Calculations on NbO4Ti(100) surface (space group Cmmm) (thickness t = 6.6 Å) with SevenNet-l3i5 (machine-learned potential) yield a γ_surf of 0.56 J/m^2.
Calculations on alpha-zirconium(10-10) surface (space group P6_3/mmc) (thickness t = 8.3 Å) with PET-OMAD-S (machine-learned potential) yield a γ_surf of 1.67 J/m^2. In experiments on Zr (α (hcp), P63/mmc), the mean surface energy is 1.9 J/m².
With PBEsol, we obtain for the (11-20) surface of δ-WN (space group P-6m2) (9.9 Å film) a γ_surf of 2.05 J/m^2.
Calculations on GaIn2Sb3(100) surface (space group Imm2) (thickness t = 4.5 Å) with r²SCAN yield a γ_surf of 0.39 J/m^2.
Calculations on the (11-20) surface of Cd2SSe (space group P3m1) (10.5 Å film) with LAK (remark: doubtful: it includes the strain energy of another functional's geometry) yield a γ_surf of 0.41 J/m^2.
Calculations on the (001) surface of monoclinic InGaO3 (space group C2/m) (11.8 Å film) with PET-MAD-S 1.6 (machine-learned potential) yield a γ_surf of 1.58 J/m^2.
With PBE+D3, we obtain for the (110) surface of ZnCl2 (space group I-42d) (9.7 Å film) (remark: doubtful: it includes the strain energy of another functional's geometry) a γ_surf of 0.34 J/m^2.
With revPBE, we obtain for the (110) surface of chalcopyrite CdGeP2 (space group I-42d) (4.0 Å film) (remark: doubtful: it includes the strain energy of another functional's geometry) a γ_surf of 0.42 J/m^2.
With SevenNet-0 (machine-learned potential), we obtain for face-centered cubic palladium(110) surface (thickness t = 5.5 Å) a γ_surf of 1.46 J/m^2. When Pd (fcc, Fm-3m) is measured, the mean surface energy is 2.1 J/m².
Calculations on GeNi2Si(010) surface (space group Pmn2_1) (thickness t = 10.5 Å) with PBE (remark: doubtful: it includes the strain energy of another functional's geometry) yield a γ_surf of 1.59 J/m^2.
With PET-MAD-S 1.6 (machine-learned potential), we obtain for the (11-20) surface of MgZn4S4Se (space group R3m) (5.8 Å film) a γ_surf of 0.57 J/m^2.
Calculations on monoclinic hafnium oxide(001) surface (thickness t = 10.3 Å) with PBEsol yield a γ_surf of 1.73 J/m^2.
With PBE, we obtain for the (111) facet of copper (Cu) (space group Fm-3m) (thickness t = 10.3 Å) (remark: doubtful: it includes the strain energy of another functional's geometry) a γ_surf of 1.28 J/m^2. In experiments on Cu (fcc, Fm-3m), the mean surface energy is 1.7 J/m².
Calculations on MgO2Sn(100) surface (space group P4/nmm) (thickness t = 9.3 Å) with MACE-MPA-0+D3(BJ) (machine-learned potential) yield a γ_surf of 0.92 J/m^2.
Calculations on CsLuS2(11-20) surface (space group P6_3/mmc) (thickness t = 9.9 Å) with PBEsol yield a γ_surf of 0.59 J/m^2.
With PBEsol, we obtain for Al4P3Sb(11-20) surface (space group R3m) (thickness t = 9.9 Å) a γ_surf of 0.75 J/m^2.